r²SCAN run on AgCu3Ti2 [P3m1], Zn incorporated on the Ag sublattice, 1 in 9 finished: substitution energy E_sub = -0.62 eV
HSE run on LaYNi4Ga2 [P-6m2], Cu substituting for Ni (next to 3 Ga, 1 La, 3 Ni and 3 Y), 1 in 16 finished: substitution energy E_sub = 0.31 eV
GGA-PBEsol run on CoK2S2 [Ibam], Rb incorporated on the K sublattice, 1 in 12 (remark: not the ground state) finished: substitution energy E_sub = 0.08 eV
GGA-PBEsol run on L21 AlNbRu2, Mo incorporated on the Nb sublattice, 1 in 8 finished: substitution energy E_sub = 1.28 eV
PET-OMat-S (machine-learned potential) run on Mo2Si5Ti4 [C2/c], Sb incorporated on the Si sublattice (next to 4 Mo, 3 Si and 3 Ti), 1 in 20 finished: substitution energy E_sub = 1.82 eV
r2SCAN+SOC run on Ag2GeS3 [Cmc21], Se substituting for S (next to 1 Ge), 1 in 24 (remark: doubtful: it includes the strain energy of another functional's geometry) finished: substitution energy E_sub = 0.21 eV
GGA-PBEsol run on pentavanadium octasulfide [C2/m], Mo incorporated on the vanadium sublattice (site 2 of 3), 1 in 10 finished: substitution energy E_sub = 0.45 eV
HSE run on Bi2PdZr6 [P31m], Sn incorporated on the Bi sublattice, 1 in 6 (remark: doubtful: it includes the strain energy of another functional's geometry) finished: substitution energy E_sub = -0.27 eV
MACE-MPA-0 (machine-learned potential) run on Ag4O4STe [P2_13], C incorporated on the S sublattice, 1 in 4 finished: substitution energy E_sub = 2.94 eV
PBEsol+D3 run on Ga7AlAs8 [Fmm2], In substituting for Ga (site 2 of 3), 1 in 14 (remark: doubtful: it includes the strain energy of another functional's geometry) finished: substitution energy E_sub = 0.32 eV
GGA-PBEsol run on TlSe-type In0.5Ga0.5Te [I4/mcm], Cd incorporated on the In sublattice, 1 in 8 finished: substitution energy E_sub = 0.48 eV
LDA run on orthorhombic palladium diselenide, Re incorporated on the Pd sublattice, 1 in 8 (remark: doubtful: it includes the strain energy of another functional's geometry) finished: substitution energy E_sub = 0.08 eV